Computed values

Crystal, Case, Theory, Remark, Energy relative to the average O site (charge +1) [eV]
hydrogen interstitial (H_i) in a-In-Al-Zn-O with In:Al:Zn = 3:1:2, "averaged over oxygen sites bound to 1 indium, 1 aluminum and 1 zinc atoms", r2SCAN, a learned potential made the glass; not checked against measurements, -0.04
hydrogen interstitial (H_i) in a-In-Sn-Zn-O with In:Sn:Zn = 3:1:2, mean of O bonded to 2 In and 1 Zn, r2SCAN, a learned potential made the glass; not checked against measurements, -0.44